Computed values

Calculations on face-centered cubic Ag(100)/monoclinic Al2O3(100) with r²SCAN+rVV10 (remark: this method failed a lab check: work of separation) yield a work of separation W_sep of 0.627 J m⁻².
Calculations on tetragonal Sn(100)/orthorhombic Ag3Sn(001) with r²SCAN+rVV10 yield a work of separation W_sep of 1.14 J m⁻², a minimum distance across the interface d_min of 2.86 Å and a contact potential V_c of -0.293 eV.